monolayer WSe2 capped with amorphous HfO2, Hf atom (bonded to 5 O at 1.96 to 2.16 Å; 2.2 Å from the defect's centre; 2.1 Å into the amorphous HfO2 from the interface) at an O vacancy (charge +2; 4.2 Å into the amorphous HfO2 from the interface) in a stack | PBEsol ΔSCF on HSE06+D3(BJ) geometries (remark: atoms' shifts narrowly missed their lab check; one small model of the interface; atoms move off their sites; the frozen core made Hf's shifts 21% too large in test molecules) | Hf 4f binding energy shift relative to the average inside the defect-free amorphous HfO2: 0.28 eV | initial-state component of the Hf 4f binding-energy shift, referenced to the average peak position inside the pristine a-HfO2: 0.30 eV | ΔBE(Hf 4f), final-state component, w.r.t. avg. BE inside defect-free a-HfO2: -0.02 eV
o-Hf0.5Zr0.5O2(100)/a-SiO2 heterostructure, Hf atom (bonded to 7 O at 1.99 to 2.61 Å and 1 F at 2.17 Å; bonded to the added F; 0.7 Å into the orthorhombic Hf0.5Zr0.5O2 from the interface) at an O vacancy with added F (charge +1; 0.7 Å into the orthorhombic Hf0.5Zr0.5O2 from the interface) in a stack | r²SCAN ΔSCF on HSE06 geometries (remark: atoms' shifts narrowly missed their lab check; one small model of the interface; the alloy is an ordered stand-in; the frozen core made Hf's shifts 21% too large in test molecules) | Hf 4f core-level binding-energy shift relative to the mean line inside the defect-free orthorhombic Hf0.5Zr0.5O2: 1.00 eV
HfO2 on SiO2/Si(001), Hf atom (bonded to 8 O at 2.08 to 2.46 Å; 2.1 Å into the amorphous HfO2 from the SiO2/HfO2 interface nearest the channel's upper face) in a stack | HSE06 ΔSCF (remark: atoms' shifts narrowly missed their lab check; one small model of the interface; a final state kept from drawing electrons into an empty level; the frozen core made Hf's shifts 21% too large in test molecules) | Hf 4f CLS vs. mean BE inside a-HfO2: 0.35 eV
bilayer of a-HfO2 on top of a-In3GaZn2O8, Hf atom (bonded to 7 O at 2.03 to 2.22 Å; 2.1 Å from the defect's centre; 6.1 Å into the amorphous HfO2 from the other interface) at an O vacancy (charge +2; 4.4 Å into the amorphous HfO2 from the interface) in a stack | PBEsol ΔSCF on HSE06 geometries (remark: atoms' shifts narrowly missed their lab check; one small model of the interface; includes a wider rearrangement of the stack; atoms move off their sites; the defect has rebonded away from its first site; the frozen core made Hf's shifts 21% too large in test molecules) | Hf 4f binding energy shift relative to the average inside the defect-free amorphous HfO2: 0.21 eV | initial-state component of the Hf 4f binding-energy shift, referenced to the average peak position inside the pristine a-HfO2: 0.24 eV | ΔBE(Hf 4f), final-state component, w.r.t. avg. BE inside defect-free a-HfO2: -0.03 eV
amorphous HfO2 on amorphous InGaZnO4, Hf atom (bonded to 5 O at 1.94 to 2.12 Å; 2.4 Å from the defect's centre; 1.2 Å into the amorphous HfO2 from the interface) at an O vacancy (charge +2; 1.8 Å into the amorphous HfO2 from the interface) in a stack | PBEsol ΔSCF on HSE06 geometries (remark: atoms' shifts narrowly missed their lab check; one small model of the interface; the frozen core made Hf's shifts 21% too large in test molecules) | Hf 4f BE shift vs. the same atom without the defect: 0.51 eV | initial-state part of the defect-induced Hf 4f BE shift (same atom, with vs. without the defect): 0.48 eV | Hf 4f ΔBE, final-state part (with defect minus without, same atom): 0.03 eV
HfZrO4 (HZO) (space group Pc), C–Y complex (C_O–Y_Zr), polar orthorhombic phase, Hf and Zr in alternate (001) planes, charge +1, on the O site with 2 Zr at 2.04 to 2.16 Å and 1 Hf at 2.13 Å, atom: Hf with 6 O at 2.01 to 2.27 Å and 1 C at 2.11 Å, 2.1 Å from the defect | r²SCAN ΔSCF (remark: such values missed their lab check, which had only other elements; the frozen core may make Hf's shifts 10 to 20% too large) | Hf 4f binding energy shift with respect to the pristine bulk: -0.62 eV | initial-state contribution to the Hf 4f core-level shift relative to the perfect crystal: -0.43 eV | core-hole screening component of the hafnium 4f XPS chemical shift vs. the defect-free crystal: -0.19 eV
orthorhombic Hf0.5Zr0.5O2 between TiN(111) electrodes with 5.6 more O per nm², Hf atom (bonded to 1 H at 1.99 Å and 6 O at 2.04 to 2.39 Å; bonded to the added H; 2.7 Å into the orthorhombic Hf0.5Zr0.5O2 from the electrode's outer plane that the polarization points towards) at H on O's site (1.9 Å into the orthorhombic Hf0.5Zr0.5O2 from the electrode's outer plane that the polarization points towards) in a stack | r²SCAN ΔSCF (remark: atoms' shifts narrowly missed their lab check; one small model of the interface; the oxide has a head-to-head domain wall; without the defect, a final state screened by an electron from the metal, up to 1 eV under the poorly screened one; a final state screened by an electron from the metal, up to 1 eV under the poorly screened one; the frozen core made Hf's shifts 21% too large in test molecules) | Hf 4f BE shift vs. the same atom without the defect: -1.11 eV
monoclinic zirconia, Hf–Ti complex (Hf_Zr–Ti_Zr), charge 0, atom: Hf with 7 O at 2.06 to 2.24 Å, part of the defect | HSE06 ΔSCF on r²SCAN geometries (remark: such values missed their lab check, which had only other elements; the frozen core may make Hf's shifts 10 to 20% too large) | Hf 4f XPS chemical shift vs. Hf on the Zr site (q = 0): -0.05 eV
monoclinic HfO2(010) between Mo(110) electrodes with 5.6 more O per nm², Hf atom (bonded to 6 O at 2.05 to 2.26 Å and 1 N at 2.09 Å; bonded to the added N; 3.2 Å into the monoclinic HfO2(010) from the electrode's outer plane) at N on O's site (1.7 Å into the monoclinic HfO2(010) from the electrode's outer plane) in a stack | LAK ΔSCF on r²SCAN geometries (remark: atoms' shifts narrowly missed their lab check; one small model of the interface; the shift's zero is unsure by a few tenths of an eV; the frozen core made Hf's shifts 21% too large in test molecules) | ΔEB(Hf 4f) with respect to the mean EB 3 to 5.5 Å from the metal in monoclinic HfO2(010) without the defect: -0.82 eV
zircon-type hafnium silicate, B–F complex (B_Si–F_O), charge 0, atom: Hf with 7 O at 2.09 to 2.30 Å and 1 F at 2.21 Å, 2.2 Å from the defect | HSE06 ΔSCF on r²SCAN geometries (remark: such values missed their lab check, which had only other elements; the frozen core may make Hf's shifts 10 to 20% too large) | Hf 4f binding energy shift with respect to the pristine bulk: 0.23 eV
corundum (alumina), Hf–Y complex (Hf_Al–Y_Al), charge +1, atom: Hf with 6 O at 1.99 to 2.09 Å, part of the defect | HSE06 ΔSCF on r²SCAN geometries (remark: such values missed their lab check, which had only other elements; the frozen core may make Hf's shifts 10 to 20% too large) | Hf 4f XPS chemical shift vs. Hf on the Al site (q = +1): -0.19 eV
bilayer of a-HfO2 on top of a-Al2O3, Hf atom (bonded to 1 H at 1.90 Å and 5 O at 2.04 to 2.16 Å; bonded to the added H; 1.5 Å into the amorphous HfO2 from the interface) at an O vacancy with added H (charge +1; 0.5 Å into the amorphous HfO2 from the interface) in a stack | HSE06 ΔSCF (remark: atoms' shifts narrowly missed their lab check; one small model of the interface; includes a wider rearrangement of the stack; atoms move off their sites; the frozen core made Hf's shifts 21% too large in test molecules) | Hf 4f binding energy shift relative to the average inside the defect-free amorphous HfO2: 0.01 eV
monoclinic hafnium oxide (space group P2_1/c), Zr–vacancy complex (Zr_Hf–V_O), charge -2, on the O site with 4 Hf at 2.14 to 2.25 Å, atom: Hf with 6 O at 2.11 to 2.24 Å, 2.0 Å from the defect | HSE06 ΔSCF on r²SCAN geometries (remark: such values missed their lab check, which had only other elements; the ground state's spin is unsure; the frozen core may make Hf's shifts 10 to 20% too large) | Hf 4f binding energy shift with respect to the pristine bulk: -2.17 eV
Pt(111)/monoclinic HfO2(010)/Pt(111) stack, Hf atom (bonded to 5 O at 1.98 to 2.24 Å and 2 Pt at 3.03 to 3.06 Å; 3.6 Å from the defect's centre; 3.0 Å into the monoclinic HfO2(010) from the electrode's outer plane) at C on O's site (1.3 Å outside the electrode's outer plane) in a stack | r²SCAN ΔSCF (remark: atoms' shifts narrowly missed their lab check; one small model of the interface; atoms move off their sites; the frozen core made Hf's shifts 21% too large in test molecules) | Hf 4f BE shift vs. the same atom without the defect: 0.15 eV
Hf0.5Zr0.5O2/SiO2 on Si(001), Hf atom (bonded to 5 O at 2.00 to 2.11 Å; 2.1 Å from the defect's centre; 3.8 Å into the amorphous Hf0.5Zr0.5O2 from the SiO2/Hf0.5Zr0.5O2 interface nearest the channel's lower face) at an O vacancy (charge 0; 2.8 Å into the amorphous Hf0.5Zr0.5O2 from the SiO2/Hf0.5Zr0.5O2 interface nearest the channel's lower face) in a stack | r²SCAN ΔSCF on HSE06 geometries (remark: atoms' shifts narrowly missed their lab check; one small model of the interface; a final state kept from drawing electrons into an empty level; the frozen core made Hf's shifts 21% too large in test molecules) | Hf 4f binding energy shift relative to the average inside the defect-free amorphous Hf0.5Zr0.5O2: -0.71 eV
β-gallium oxide (space group C2/m), Hf–N complex (Hf_Ga–N_O), charge 0, on the O site with 4 Ga at 1.87 to 2.07 Å and the Ga site with 6 O at 1.94 to 2.07 Å, atom: Hf with 5 O at 2.01 to 2.19 Å and 1 N at 2.10 Å, part of the defect | r²SCAN ΔSCF (remark: such values missed their lab check, which had only other elements; the frozen core may make Hf's shifts 10 to 20% too large) | Hf 4f XPS chemical shift vs. Hf on the Ga site (q = +1): -0.84 eV | Hf 4f initial-state CLS vs. Hf_Ga (q = +1): -0.76 eV | final-state relaxation contribution to the Hf 4f BE shift (reference: Hf on the Ga sublattice at charge +1): -0.08 eV